{"formula": "4H-SiC(0001), with one H on each top Si atom, after replacing 6.1 H per nm² by F", "case": "simulation cell with a 0.98 nm² cross-section parallel to the surface", "xc": "rev-vdW-DF2//r²SCAN+rVV10", "remark": "on the hexagonally stacked one of this polytype's two terraces; r2SCAN+rVV10 missed its lab check on level shifts", "vacuum level shift relative to the unmodified surface, referenced to the electrostatic potential deep in the slab [eV]": 1.10}
{"formula": "bixbyite In2O3", "sg": "Ia-3", "case": "N on O's site next to interstitial H, charge 0, C1 symmetry, local vibrational mode: the 2nd highest of 4, a bend or wag of H across its bond to N", "xc": "r²SCAN", "mode kinetic energy fraction on the defect H": 0.98, "displacement angle θ relative to ⟨111⟩ (defect H) [°]": 25}
{"formula": "transition state in the aqueous cleavage of the Zr-N bond of Zr(OH)3-NH2 (a cluster model of the oxidised surface of a nitride of Zr) by water", "case": "3 further explicit waters, in pure water, hydrolysis; at this point: Zr-N breaks", "xc": "ωB97M-V/SMD//B3LYP-D4", "Wiberg bond index of the Zr–N bond to the leaving group": 0.09, "IAO charge on the central Zr atom [e]": 1.74, "leaving N atom charge (IAO) [e]": -0.84}
{"formula": "gaseous CF2ClCF2Cl", "case": "name: 1,2-dichlorotetrafluoroethane", "xc": "CCSD(T)//ωB97X-D3(BJ)", "vertical ionization potential [eV]": 12.50}
{"formula": "3-cation-layer free-standing (111) slab of cubic P4̄3m ZrO₂", "case": "unpassivated, symmetry enforced", "xc": "r²SCAN on r²SCAN+rVV10 geometries", "remark": "not checked against measurements; keeps its phase only while its symmetry is held", "surface formation energy (mean of both faces) [J/m²]": 1.2, "energy with respect to the bulk monoclinic (P21/c) phase [meV per cation]": 657.5, "abs(E_vac(top face) − E_vac(bottom face)) [eV]": 0.05}
{"formula": "8-formula-unit anatase TiO₂ supercell with 3 Hf substituted for Ti", "case": "one quasirandom arrangement, vanishing stress tensor, sp. gr. P2", "xc": "r²SCAN+rVV10", "remark": "not checked against measurements", "CN_eff(Ti)": 5.9, "maximum displacement of titanium atoms from their ideal sites [Å]": 0.06, "maximum displacement of oxygen atoms from their ideal sites [Å]": 0.12}
{"formula": "BAs", "sg": "F-43m", "case": "30° Shockley partial, Burgers vector 1/6⟨112⟩, line along ⟨110⟩, glide plane (111), core structure: shuffle set, without the glide set's core column, dipole array with cores 16 Å apart", "xc": "r²SCAN", "remark": "not checked against measurements", "most acute bond angle at the arsenic core [°]": 103, "largest bond angle in the As core [°]": 117, "lower bound of the signed atomic volume change (Voronoi, vs. bulk) at the arsenic core [%]": -3.9, "maximum change in atomic Voronoi volume relative to bulk at the As core [%]": 31.3}
{"formula": "B4C", "sg": "Cm", "case": "interstitial Fe", "xc": "r²SCAN", "Bader charge of the Fe atom in charge state +1 [e]": 0.64, "Bader charge of the Fe atom in charge state 0 [e]": 0.40, "Bader charge of the Fe atom in charge state -1 [e]": 0.29, "Bader charge of the Fe atom in charge state -2 [e]": 0.21}
{"formula": "CHCHCHC_ads on iridium (211)", "xc": "rev-vdW-DF2", "remark": "this method missed its lab check", "ΔE_f [CH₄(g)/H₂(g) reference] [eV]": 3.04}
{"formula": "RuAl(110) (clean surface)", "case": "O atom (bonded to H and O) of intact adsorbed H2O2, surface coverage 1.00 nm⁻²", "xc": "RPBE ΔSCF on r²SCAN+rVV10 geometries", "remark": "not checked against measurements; at best metastable, as a reacted form is lower", "O 1s binding energy plus the adsorbate-free surface's work function, minus the 1s binding energy of O bonded to H and O in gas-phase H₂O₂ [eV]": -4.68}
{"formula": "Si(100)-(2×1):Cl with one Cl on each dimer atom", "case": "etch step (*Ge)SiCl3 + *Ge-Cl → *Ge-*Ge + SiCl4(g) (SiCl4 leaving, with a neighbour's Cl; once the site has reacted with 2 Cl2; Ge in place of three of the site's Si neighbours), simulation cell with a 1.18 nm² cross-section parallel to the surface", "xc": "r²SCAN+rVV10", "remark": "this method missed its lab check on desorption; includes the strain of a crowded layer; other bonds change too", "ΔE to the separated products [eV]": -1.00}
{"formula": "gas-phase dissociative ionization e⁻ + Ru(chd)(CO)2 → Ru(chd)(CO)⁺ + CO + 2 e⁻", "case": "chd: 1,3-cyclohexadiene", "xc": "ωB97M-V//ωB97X-D3(BJ)", "remark": "not checked against measurements; far from the other functionals", "reaction threshold energy from thermochemistry at 0 K [eV]": 8.34}
{"formula": "CH₃CHCHC* → CH₂CHCHC* + H* on the Si-terminated Mo₃Si(110) surface", "xc": "rev-vdW-DF2", "remark": "this method missed its lab check", "forward barrier E_a,fwd, referenced to the adsorbed reactant [eV]": 1.15}
{"formula": "Mn5Si3-type Ti₅Si₃", "case": "(112̄0)-oriented single crystal, current direction [0001], completely diffuse boundary scattering at the surfaces", "xc": "r²SCAN + a Boltzmann size-effect model", "remark": "not checked against measurements; its bulk resistivity comes from a calculation that missed its lab check", "ρ_film (5 nm, 295 K) [micro-ohm cm]": 37.0, "ρ_film (10 nm, 295 K) [micro-ohm cm]": 33.7, "ρ_film (20 nm, 295 K) [micro-ohm cm]": 31.9}
{"formula": "Ru", "sg": "P6₃/mmc", "case": "adsorbed F* on the (0001) facet, unreconstructed stepped (011̄9) slab, B-type steps (close-packed, triangular microfacet) alternating with A-type, terraces 10.5 Å wide on average, F adatom on an hcp site at the centre of the terrace, 3-fold coordinated by terrace Ru, 8.1 Å of step per adatom", "xc": "GGA-PBEsol", "remark": "not checked against measurements", "relative energy ΔE with respect to the most favorable terrace site [eV]": 0.12}
{"formula": "amorphous InGaZnO₄ quenched at 270 K/ps", "case": "24 Ga atoms, quenched structure 1, no defects", "xc": "r²SCAN", "remark": "not checked against measurements; a learned potential made the glass", "atom-to-atom spread (1σ) of the initial-state Ga 1s shift [eV]": 0.22, "most negative Ga 1s core-level binding-energy shift from the average (initial-state approximation) [eV]": -0.29, "largest positive deviation of the initial-state Ga 1s core-electron binding energy (CEBE) from its mean over the atoms [eV]": 0.60}